DFT results

* cubic AlInNiPd (No. 216): GGA-PBEsol elastic Debye temperature 256.6 K
* In2Al3GaAs4P2 (Cm), at 4 GPa: GFN1-xTB (tight binding) lowest optical phonon at the zone centre (negative if imaginary) -41.72 cm⁻¹